Calculated properties

r2SCAN with spin–orbit coupling run on Sr2ZrGeO6 (Fm-3m) finished: SOC-induced spin-splitting parameter α (conduction band) = 0.00 eV Å
r2SCAN with spin–orbit coupling run on cubic SrZrO3 (Pm-3m) finished: SOC-induced spin-splitting parameter α (conduction band) = 0.00 eV Å
r2SCAN with spin–orbit coupling run on CoZr6Br15 (Im-3m) finished: SOC-induced spin-splitting parameter α (conduction band) = 0.00 eV Å
r2SCAN with spin–orbit coupling run on cubic CaO3Ti finished: SOC-induced spin-splitting parameter α (conduction band) = 0.00 eV Å